[optB88-vdW] AuGa [Pnma], (001) surface, 12.9 Å film (remark: doubtful: it includes the strain energy of another functional's geometry): surface energy = 1.0 J/m2
[PBE] gamma-TiCu(0 0 1) surface [P4/nmm, #129], 17.8 Å thin film: surface energy = 2.5 J/m2
[r²SCAN] ordered RuP₀.₅Sb₀.₅(1 0 0) surface [Pmn2₁, #31], 6.3 Å thin film (remark: doubtful: it includes the strain energy of another functional's geometry): surface energy = 1.2 J/m2
[LDA] barium silver arsenide BaAgAs [P6₃/mmc, #194], (11-20) surface, 11.4 Å thin film (remark: doubtful: it includes the strain energy of another functional's geometry): surface energy = 0.9 J/m2
[optB86b-vdW] ordered CdS₀.₅Se₀.₅(11-20) surface [R-3m, #166], 4.0 Å thin film (remark: doubtful: it includes the strain energy of another functional's geometry): surface energy = 0.6 J/m2
[PET-OMat-S+D3(BJ) (machine-learned potential)] tetragonal AgInS₂(1 1 0) surface, 8.2 Å thin film: surface energy = 0.6 J/m2
[BLYP] indium aluminum nitride InAl₂N₃ [P3m1, #156], (11-20) surface, 9.8 Å thin film (remark: doubtful: it includes the strain energy of another functional's geometry): surface energy = 1.2 J/m2
[PBE] CaF2-type PtAl₂(1 1 1) surface, 10.2 Å thin film (remark: doubtful: it includes the strain energy of another functional's geometry): surface energy = 1.1 J/m2